Formula & Symmetry & Theory & Total magnetic moment per atom [μ_B/atom] \\
\hline
Ag2 Au4 Ga3 In3 O12 & C2/m, monoclinic & HSE & 0.0 \\
Ag1 As1 Cs2 Mg1 & Cmcm, orthorhombic & r²SCAN & 0.0 \\